isolated neutral Ne–Ti atom pair, lowest state found, impact parameter b = 0, vs. E<sub>cm</sub> | scalar-relativistic ωB97M-V (remark: not checked against measurements) | distance of closest approach (at 1000 eV) 0.3976 Å | distance of closest approach (at 3000 eV) 0.2442 Å
amorphous mixed oxide of indium, gallium and zinc in the atomic proportions 1:1:4, O atom (bonded to 1 Ga and 2 Zn; 3.56 Å from the defect) at interstitial H (charge +1; as a hydroxyl; nearest metals Ga at 2.4 Å, Zn at 2.6 Å, In at 2.6 Å, Ga at 3.1 Å and Ga at 3.5 Å) | LAK on r2SCAN geometries (remark: such values missed their lab check; a learned potential made the glass) | quadrupole coupling C_Q of ¹⁷O 4.70 MHz